[HSEsol+SOC] niobium oxide (NbO) (space group Pm-3m, no. 221), (110) plane strained biaxially by +1%: N(E) within ~0.2 eV of E_F = 0.244 states/eV per atom, E_strained − E_unstrained = 4.208 meV per atom, average of the two in-plane principal stresses (tension taken as positive) = 5.458 GPa